Relaxed structures from a DFT study of these cases:
- bis(cyclopentadienyl)dimethylhafnium adsorbed on a full inhibitor layer of acetic acid (bound by AcOH → C2H3O2* + ½ H2; 6.7 per nm²) on bare Cu(111)
- the reaction [C2H3O2]* + HfCp2Me2 → Me* + [C2H3O2]Hf(C5H5)2Me* (HfCp2Me2 = bis(cyclopentadienyl)dimethylhafnium) at a full inhibitor layer of acetic acid (bound by AcOH → C2H3O2* + ½ H2; 6.7 per nm²) on bare Cu(111)
- bis(cyclopentadienyl)dimethylhafnium adsorbed on a full inhibitor layer of acetic acid (bound by AcOH → C2H3O2* + ½ H2; 6.7 per nm²), less one molecule per cell, on bare Cu(111)
- the reaction [C2H3O2]* + HfCp2Me2 → Me* + [C2H3O2]Hf(C5H5)2Me* (HfCp2Me2 = bis(cyclopentadienyl)dimethylhafnium) at a full inhibitor layer of acetic acid (bound by AcOH → C2H3O2* + ½ H2; 6.7 per nm²), less one molecule per cell, on bare Cu(111)
- the reaction HfCp2Me2 → Hf(C5H5)2Me* + Me* (HfCp2Me2 = bis(cyclopentadienyl)dimethylhafnium) at a full inhibitor layer of acetic acid (bound by AcOH → C2H3O2* + ½ H2; 6.7 per nm²), less one molecule per cell, on bare Cu(111)
- the reaction HfCp2Me2 → HfC11H13* + CH3* (HfCp2Me2 = bis(cyclopentadienyl)dimethylhafnium) at a full inhibitor layer of acetic acid (bound by AcOH → C2H3O2* + ½ H2; 6.7 per nm²), less one molecule per cell, on bare Cu(111)

They can include metastable forms and reference structures, such as a clean host or a free molecule. Learned potentials proposed many of the starting structures, and made any amorphous part.

A slab (C30Cu108H43HfO18), relaxed in r2SCAN+rVV10 with the first 54 atoms held:
200
Lattice="13.0813 0 0 -6.5407 11.3288 0 0 0 30" pbc="T T F"
Cu 2.907 0 6
Cu 7.267 0 6
Cu 11.628 0 6
Cu 0.727 1.259 6
Cu 5.087 1.259 6
Cu 9.448 1.259 6
Cu -1.454 2.518 6
Cu 2.907 2.518 6
Cu 7.267 2.518 6
Cu 0.727 3.776 6
Cu 5.087 3.776 6
Cu 9.448 3.776 6
Cu -1.454 5.035 6
Cu 2.907 5.035 6
Cu 7.267 5.035 6
Cu -3.634 6.294 6
Cu 0.727 6.294 6
Cu 5.087 6.294 6
Cu -1.454 7.553 6
Cu 2.907 7.553 6
Cu 7.267 7.553 6
Cu -3.634 8.811 6
Cu 0.727 8.811 6
Cu 5.087 8.811 6
Cu -5.814 10.07 6
Cu -1.453 10.07 6
Cu 2.907 10.07 6
Cu 1.454 0 8.056
Cu 5.814 0 8.056
Cu 10.174 0 8.056
Cu -0.727 1.259 8.056
Cu 3.634 1.259 8.056
Cu 7.994 1.259 8.056
Cu 1.454 2.518 8.056
Cu 5.814 2.518 8.056
Cu 10.174 2.518 8.056
Cu -0.727 3.776 8.056
Cu 3.634 3.776 8.056
Cu 7.994 3.776 8.056
Cu -2.907 5.035 8.056
Cu 1.454 5.035 8.056
Cu 5.814 5.035 8.056
Cu -0.727 6.294 8.056
Cu 3.634 6.294 8.056
Cu 7.994 6.294 8.056
Cu -2.907 7.553 8.056
Cu 1.454 7.553 8.056
Cu 5.814 7.553 8.056
Cu -5.087 8.811 8.056
Cu -0.727 8.811 8.056
Cu 3.634 8.811 8.056
Cu -2.907 10.07 8.056
Cu 1.454 10.07 8.056
Cu 5.814 10.07 8.056
Cu 2.169 1.235 10.147
Cu 6.524 1.244 10.061
Cu 10.9 1.21 10.101
Cu 4.358 2.502 10.133
Cu 8.717 2.499 10.056
Cu 2.174 3.729 10.085
Cu 6.525 3.79 10.094
Cu 10.902 3.761 10.085
Cu 0 5.01 10.103
Cu 4.328 5.013 10.081
Cu -2.182 6.26 10.125
Cu 2.163 6.286 10.099
Cu 6.543 6.279 10.128
Cu 4.347 7.542 10.124
Cu 8.723 7.511 10.086
Cu -0.007 7.563 10.082
Cu -2.188 8.78 10.131
Cu 2.183 8.787 10.089
Cu 6.534 8.78 10.091
Cu 4.347 10.044 10.135
Cu -4.365 10.058 10.088
Cu -0.024 10.069 10.099
Cu 2.163 11.32 10.133
Cu 6.512 11.325 10.121
Cu -0.011 2.498 10.152
Cu 8.722 5.009 10.159
Cu -2.21 11.308 10.15
Cu 7.256 2.538 12.021
Cu 7.246 10.057 12.044
Cu 7.233 0.06 12.126
Cu 5.105 1.256 12.135
Cu 9.422 1.257 12.137
Cu 11.592 2.454 12.132
Cu 0.744 3.728 12.146
Cu 9.455 3.697 12.145
Cu 5.095 3.782 12.146
Cu -1.434 4.935 12.133
Cu 2.835 5.015 12.065
Cu 0.698 6.334 12.074
Cu 5.055 6.252 12.079
Cu -1.441 7.518 12.145
Cu 7.29 7.504 12.133
Cu -3.652 8.777 12.082
Cu 0.734 8.853 12.08
Cu 2.872 10.061 12.134
Cu 0.683 1.23 12.191
Cu 2.955 2.459 12.158
Cu 7.309 4.99 12.206
Cu -3.582 6.222 12.181
Cu 2.9 7.502 12.168
Cu 5.104 8.742 12.15
Cu -1.476 9.999 12.163
Cu 5.046 11.25 12.217
Cu -3.664 11.273 12.215
C 10.164 2.462 13.787
O 8.202 8.244 13.841
O 1.762 9.546 13.848
O 6.219 0.699 13.9
O 1.783 4.466 13.874
O 4.879 5.103 13.858
O -0.345 6.982 13.864
O 3.187 2.746 14.146
O -1.142 4.906 14.12
O 5.307 8.773 14.103
O 0.754 1.217 14.163
H 9.675 1.566 14.197
H 11.193 2.44 14.181
H 9.677 3.341 14.239
O 7.08 5.204 14.213
O -3.435 6.569 14.168
O 2.654 7.523 14.195
O -1.309 10.034 14.162
O 4.861 10.97 14.204
O -3.983 11.205 14.183
C 2.545 3.726 14.588
C 5.896 5.37 14.589
C -0.624 5.951 14.573
C -4.072 7.565 14.574
C 2.14 8.581 14.61
C -0.888 11.122 14.614
C 1.65 0.547 14.747
C 5.124 9.854 14.732
H 4.68 6.47 15.937
H -3.211 8.961 15.866
C 2.651 4.072 16.044
C 5.621 5.922 15.958
C -0.274 6.038 16.026
C -3.847 8.075 15.966
C 5.437 0.122 16.06
H 4.53 0.732 16.092
H 8.562 1.325 16.078
H 2.75 5.152 16.145
H 0.75 6.396 16.112
C 1.918 8.806 16.076
H 7.983 4.646 16.223
H 0.841 8.868 16.248
C 5.266 9.785 16.231
C 1.652 0.58 16.256
H 10.589 4.267 16.279
H 6.437 6.569 16.272
H -4.791 8.387 16.412
H 2.347 9.766 16.366
H 6.247 0.73 16.457
H 11.091 2.105 16.51
H 3.5 3.565 16.498
H 1.73 3.77 16.547
H -0.379 5.073 16.513
H -0.932 6.764 16.509
H 6.334 9.805 16.463
H 0.66 0.817 16.638
H 2.342 1.366 16.57
H -3.359 7.328 16.587
H 4.869 8.843 16.604
H -1.265 10.549 16.649
H 5.546 5.088 16.664
H 2.345 8.005 16.678
H 4.787 10.63 16.717
H -4.528 10.966 16.664
C 9.129 1.18 16.986
C 10 4.611 17.115
C 8.613 4.825 17.08
C 10.453 1.61 17.225
O 6.77 2.772 17.88
C 8.671 0.525 18.16
H 7.691 0.095 18.302
C 8.218 5.329 18.349
C -2.614 4.938 18.411
H 4.387 1.929 18.5
C 10.794 1.266 18.553
H 7.212 5.59 18.645
Hf 8.925 2.965 18.707
H -1.599 4.858 18.768
H 11.728 1.482 19.049
C 9.697 0.572 19.12
C 6.31 2.668 19.053
C 9.365 5.412 19.162
C 4.839 2.524 19.292
H 4.384 3.517 19.272
O 7.127 2.712 20.021
H 9.641 0.193 20.126
H 9.396 5.736 20.189
H 4.645 2.085 20.268
C 9.755 3.044 20.82
H 10.832 3.244 20.864
H 9.574 2.107 21.352
H 9.254 3.828 21.394
